Nb3S4 in P-3m1, No. 164 / HSE06+D3(BJ) / DOS within ~0.4 eV of E_F: 0.226 states/eV per atom
ZrIrSb in P-42m, No. 111 / LAK / DOS within ~0.4 eV of E_F: 0.196 states/eV per atom
Fe3Co3Pd in I4mm, No. 107 / BEEF-vdW / DOS within ~0.4 eV of E_F: 0.813 states/eV per atom / spin polarization near the Fermi level: -58.91 % / max. atomic spin moment m_s: 2.817 μ_B
Ca3Ni2Zn2Sb4 in P-3m1, No. 164, neutral Ni monovacancy, 33-atom supercell / HSE12s / DOS within ~0.4 eV of E_F: 0.137 states/eV per atom / spin polarization near the Fermi level: -11.35 % / total magnetic moment per cell: 4.264 μ_B / max. atomic spin moment m_s: 0.960 μ_B
ZrCuGe in Pnma / hybrid DFT (HSE06) / DOS within ~0.4 eV of E_F: 0.324 states/eV per atom
FePd2Cu in P4/mmm, No. 123, neutral Pd monovacancy, 32-atom supercell / DFT (r2SCAN) / DOS within ~0.4 eV of E_F: 0.595 states/eV per atom / spin polarization near the Fermi level: -56.12 % / total magnetic moment per cell: 29.76 μ_B / max. atomic spin moment m_s: 3.377 μ_B
Mg6Ag5Sn in C2/m, neutral Ag vacancy (site 3 of 3), 24-atom cell / HSEsol / DOS within ~0.4 eV of E_F: 0.256 states/eV per atom
TaCoAl2 in P4/mmm, neutral Al vacancy, 32-atom cell / DFT (r2SCAN) / DOS within ~0.4 eV of E_F: 0.410 states/eV per atom
BaIrGa2 in P63/mmc, neutral H interstitial, 32-atom cell / DFT (r2SCAN) / DOS within ~0.4 eV of E_F: 0.602 states/eV per atom
Ti5Si4 in P41212, No. 92, Si-site As (site 2 of 2), 1 out of 16 / DFT-LDA / DOS within ~0.4 eV of E_F: 0.626 states/eV per atom
Fe6CoPt2Ni in P4mm, No. 99 / DFT (r2SCAN) / DOS within ~0.4 eV of E_F: 0.604 states/eV per atom / spin polarization near the Fermi level: -55.37 % / max. atomic spin moment m_s: 3.230 μ_B
Y5Zr3N8 in R-3m, No. 166, neutral Y monovacancy (site 2 of 3), 32-atom supercell / hybrid DFT (HSE06) / DOS within ~0.4 eV of E_F: 0.117 states/eV per atom
BaMg6AgAu3 in Amm2, No. 38 / r2SCAN+D4 / DOS within ~0.4 eV of E_F: 0.473 states/eV per atom
Mg12AuIn3 in P4/mmm, Pb substituting for In (site 1 of 2), 1 in 6 / TM / DOS within ~0.4 eV of E_F: 0.419 states/eV per atom
TaMo3Se7Te in P3m1, No. 156, neutral antisite Te on the Mo sublattice (site 2 of 3), 36-atom supercell / r2SCAN+rVV10 / DOS within ~0.4 eV of E_F: 0.299 states/eV per atom
ScNb2Si2 in P4/mbm, No. 127, neutral Si monovacancy, 30-atom supercell / r2SCAN+D3(BJ)+SOC / DOS within ~0.4 eV of E_F: 0.619 states/eV per atom
BaTi4O6 in P4/mmm, Bi substituting for Ti (4-fold site), 1 in 12 / hybrid DFT (HSE06) / DOS within ~0.4 eV of E_F: 0.207 states/eV per atom
Pd3Sn2S2 in I213, No. 199, Sn-site Bi, 1 out of 8 / DFT (PBEsol) / DOS within ~0.4 eV of E_F: 0.346 states/eV per atom
Mo3Al2C in P4132, Tl substituting for Al, 1 in 8 / DFT (r2SCAN) / DOS within ~0.4 eV of E_F: 0.616 states/eV per atom
HfZrNbS6, neutral Hf vacancy in a sheet, 36-atom cell / r2SCAN+SOC / DOS within ~0.4 eV of E_F: 0.025 states/eV per atom
RhCoZnSn in F-43m, No. 216, Co-site Mn, 25% Mn-doped / AM05 (remark: doubtful) / DOS within ~0.4 eV of E_F: 0.593 states/eV per atom / total magnetic moment per cell: 0.021 μ_B / max. atomic spin moment m_s: 2.524 μ_B
VPt2Se4Te2 in C2/m, No. 12, neutral antisite vanadium on the Te sublattice, 27-atom supercell / r2SCAN+D3(BJ) / DOS within ~0.4 eV of E_F: 0.396 states/eV per atom / spin polarization near the Fermi level: 47.27 % / total magnetic moment per cell: 7.29 μ_B / max. atomic spin moment m_s: 2.059 μ_B
La8P4Se3 in C2/m, No. 12 / r2SCAN+D4 / DOS within ~0.4 eV of E_F: 0.553 states/eV per atom
Sr2PtZn7 in P-4m2, neutral Pt-on-Zn antisite (site 1 of 5), 30-atom cell / TASK / DOS within ~0.4 eV of E_F: 0.378 states/eV per atom